r2SCAN run on Ge1 O16 Si6 Sn1 (space group C2/m) (remark: doubtful: it includes the strain energy of another functional's geometry) finished: mixing enthalpy with respect to C2/m GeSi3O8 and C2/m SnSi3O8 = 11.82 meV atom⁻¹